Simulation summary

[harmonic transition-state theory on optB88-vdW//rev-vdW-DF2] bond-breaking step CH3CH(CH3)OH* → CH3CH(CH2)OH* + hydrogen adatom on ruthenium (0001) with a preadsorbed CH2CHCH2 density of 2.9 nm⁻², 1.02 nm² surface supercell (remark: the same calculation in rev-vdW-DF2 missed its lab check on clean surfaces' barriers; any barrier to entering the layer is left out; may be too fast, as any rise to the separated fragments isn't counted): base-10 logarithm of the reaction probability per incident gas molecule at 300 °C, if not blocked by the layer = -5.3